First-principles data

* Ni2La3 in R-3c, rhombohedral: r2SCAN orbital-resolved DOS at E_F for La 5d (eV⁻¹ per La atom) 0.76, orbital-resolved DOS at E_F for La 4f (eV⁻¹ per La atom) 0.079, orbital-resolved DOS at E_F for Ni 3d (eV⁻¹ per Ni atom) 0.19
* CuLa2BaS4 in Cmcm, orthorhombic: r2SCAN+rVV10 orbital-resolved DOS at E_F for Ba 5d (eV⁻¹ per Ba atom) 0.13, orbital-resolved DOS at E_F for La 5d (eV⁻¹ per La atom) 0.64, orbital-resolved DOS at E_F for La 4f (eV⁻¹ per La atom) 0.086, orbital-resolved DOS at E_F for Cu 3d (eV⁻¹ per Cu atom) 0.055, orbital-resolved DOS at E_F for S 3p (eV⁻¹ per S atom) 0.045
* NiMgY4 in F-43m, cubic: r2SCAN orbital-resolved DOS at E_F for Y 4d (eV⁻¹ per Y atom) 1.14, orbital-resolved DOS at E_F for Ni 3d (eV⁻¹ per Ni atom) 0.31
* Co2NbSc2 in Immm, orthorhombic: r2SCAN orbital-resolved DOS at E_F for Sc 3d (eV⁻¹ per Sc atom) 0.50, orbital-resolved DOS at E_F for Nb 4d (eV⁻¹ per Nb atom) 0.85, orbital-resolved DOS at E_F for Co 3d (eV⁻¹ per Co atom) 0.57